First-principles data

BaCaLaNbO<sub>6</sub> (space group Cm, No. 8) was studied in hybrid DFT (HSE06) (remark: doubtful: it includes the strain energy of another functional's geometry), where its ΔE<sub>mix</sub> vs. C2/m Ba<sub>2</sub>LaNbO<sub>6</sub> and C2/m Ca<sub>2</sub>LaNbO<sub>6</sub> equals 15.48 meV/atom.
TiMn<sub>3</sub>Au<sub>8</sub> (space group Immm, No. 71) was studied in MACE-MPA-0 (machine-learned potential), where its K<sub>0</sub> equals 136 GPa.